{"formula": "alpha-GaN", "case": "Sb_N, charge +1, spin 1/2, about C1 symmetry, nucleus: Ga with 3 N at 1.89 to 1.91 Å and 1 Sb at 2.48 Å, 2.48 Å from the atom with the most spin", "xc": "hybrid DFT (HSE06)", "⁶⁹Ga quadrupolar coupling constant C_Q [MHz]": 54.2, "η_Q": 0.13, "site spin magnetisation (Voronoi-cell integration) [electrons]": 0.113, "s-projected spin magnetization within the atom's PAW sphere [electrons]": -0.001, "local p-channel spin population (PAW-sphere projection) [electrons]": 0.056, "d-projected spin magnetization within the atom's PAW sphere [electrons]": 0.021}